First-principles data

Calculations on In2Al3GaP6 (P1) with PET-OMAD-S (machine-learned potential) yield an atomic volume of 21.9 Å^3/atom.